At the r²SCAN level, the Mössbauer signal from 193Ir nuclei in La₂Ir₄GaGe₃ (P4̄m2) shows a mean IS (vs. metallic Ir) of 0.18 mm/s.